DFT results

HSE06 run on tetragonal NiRh2YB [P4/mmm, No. 123] finished: V/N = 13.7 Å^3/atom